Simulation summary

According to DFT-r2SCAN, rhombohedral Sc2MgO4 [R3m] has a hole mass (harmonic mean over directions) of 1.044 m_e.
At the PBE+D3 level, trigonal Al3PAsSb [P3m1] shows a hole mass (harmonic mean over directions) of 0.246 m_e, a shear modulus (Hill average) of 38.12 GPa, a Young's modulus (Hill average) of 95.72 GPa, an elastic constant C11 of 121.8 GPa and an elastic constant C12 of 38.74 GPa.
At the PW91 level, monoclinic CdZn5S3Se3 [Cm] (-1.5% (100) biaxial strain) shows a hole mass (harmonic mean over directions) of 0.383 m_e.
According to DFT (LDA), cubic ordered Sn0.5Si0.5O2 [F-43m] (remark: doubtful) has a hole mass (harmonic mean over directions) of 2.114 m_e.
According to mBJ, α-NaH2N [Fddd] (remark: doubtful) has a hole mass (harmonic mean over directions) of 3.572 m_e.
According to SCAN, In2AlPSb2 [I-4m2] has a hole mass (harmonic mean over directions) of 0.100 m_e.
According to DFT-r2SCAN, tetragonal chalcocite (Cu2S) (-0.5% uniaxial strain parallel to [110]) (remark: doubtful) has a hole mass (harmonic mean over directions) of 1.012 m_e. Measurements on unstrained Cu2S (α, orthorhombic) find a hole mass of 1.8 m_e.
According to revPBE, tetragonal PbAl2HfO6 [P4/mmm] (remark: doubtful) has a hole mass (harmonic mean over directions) of 2.275 m_e.
At the DFT-PBE level, trigonal CsScMo2O8 [P-3m1] (remark: doubtful) shows a hole mass (harmonic mean over directions) of 3.441 m_e.
According to PW91, rhombohedral ordered Ga1.5Al0.5O3 [R3] has a hole mass (harmonic mean over directions) of 1.525 m_e.
At the DFT-PBEsol level, cubic BaZrO3 [Pm-3m] (+0.75% uniaxial strain parallel to [001]) (remark: doubtful) shows a hole mass (harmonic mean over directions) of 1.181 m_e.
According to DFT-PBEsol, rhombohedral ordered K0.5Li0.5Ta0.5Nb0.5O3 [R3] (remark: doubtful) has a hole mass (harmonic mean over directions) of 1.993 m_e.
According to DFT-PBEsol, La3YO6 [Cm] (remark: doubtful) has a hole mass (harmonic mean over directions) of 2.192 m_e.
According to DFT (LDA), rutile TiO2 (+0.75% shear deformation between [100] and [001]) has a hole mass (harmonic mean over directions) of 2.710 m_e, an energy relative to the unstrained cell of 0.225 meV/atom and a shear stress of 0.955 GPa. Experiment gives unstrained TiO2 (anatase, I41/amd) a hole mass of 0.8 m_e (298 K).
At the DFT-PBE level, rhombohedral Li6TeO6 [R-3] (+2.4% (0001) biaxial strain) (remark: doubtful) shows a hole mass (harmonic mean over directions) of 5.834 m_e and an energy relative to the unstrained cell of 4.440 meV/atom.
According to DFT-PBEsol, Zn7S5Se2 [I-4m2] has a hole mass (harmonic mean over directions) of 0.349 m_e.
According to DFT-PBE, ZrPtS4 [P3m1] has a hole mass (harmonic mean over directions) of 1.180 m_e.
According to DFT-r2SCAN, orthorhombic Na2Si2O5 [Ccc2] (remark: doubtful) has a hole mass (harmonic mean over directions) of 3.908 m_e.
According to DFT-r2SCAN, monoclinic CdPbO2 [P21/m] has a hole mass (harmonic mean over directions) of 0.878 m_e.
At the DFT-PBE level, GeSnO4 [Cmmm] shows a hole mass (harmonic mean over directions) of 1.409 m_e, a shear modulus (Hill average) of 102.1 GPa, a Young's modulus (Hill average) of 260.8 GPa, a Poisson's ratio (Hill average) of 0.277 and a longitudinal speed of sound in a polycrystal of 7.212 km/s.
According to DFT-PBE, Ba2TiSnO6 [P4/mmm] (remark: doubtful) has a hole mass (harmonic mean over directions) of 1.300 m_e.
At the DFT-PBE level, Cs4TiGeCl12 [R-3m] (at 8 GPa) (remark: doubtful) shows a hole mass (harmonic mean over directions) of 1.214 m_e.
At the DFT-r2SCAN level, YInF6 [P4/mmm] (-0.75% biaxial strain in the (110) plane) (remark: doubtful) shows a hole mass (harmonic mean over directions) of 3.536 m_e.
According to DFT-PBEsol, tetragonal ordered Hf0.25Zr0.5Ti0.25O2 [P-42m] (+1.5% (001) biaxial strain) (remark: doubtful) has a hole mass (harmonic mean over directions) of 2.304 m_e.
At the DFT-PBEsol level, trigonal ordered Cd2PbS1.5Se1.5 [P3m1] shows a hole mass (harmonic mean over directions) of 0.798 m_e.
According to DFT (LDA), ilmenite-type KSbO3 (+6.75% shear deformation between [0001] and [11-20]) (remark: doubtful) has a hole mass (harmonic mean over directions) of 3.390 m_e.
At the DFT-PBE level, β-Li3AsO4 shows a hole mass (harmonic mean over directions) of 2.977 m_e.
At the DFT (LDA) level, Li2TaNbO6 [R-3] (-2.4% uniaxial strain along [0001]) (remark: doubtful) shows a hole mass (harmonic mean over directions) of 1.608 m_e.
At the DFT-PBEsol level, tetragonal ordered InCl0.75Br0.25 [P4/mmm] (pressurized to 4.5 GPa) (remark: doubtful: the gap is so narrow that the bands may be inverted) shows a hole mass (harmonic mean over directions) of 0.075 m_e.
According to WC, orthorhombic ordered BaZr0.5Ti0.5O3 [Pmm2] (-0.75% uniaxial strain parallel to [001]) (remark: doubtful) has a hole mass (harmonic mean over directions) of 1.237 m_e.
According to PBE+D3, an isolated sheet of GePH6F has a hole mass (harmonic mean over directions) of 3.485 m_e.
At the DFT-r2SCAN level, tetragonal YTaO4 [I41md] (with the lattice vectors of ScTaO4) shows a hole mass (harmonic mean over directions) of 2.317 m_e.